First-principles data

Within DFT-r2SCAN, PuUY2P4 in P2/m is found to have an E_f of -1.66 eV/atom.

Within DFT-r2SCAN, Ga2ZnAuSr in I-4m2 is found to have an E_f of -0.51 eV/atom.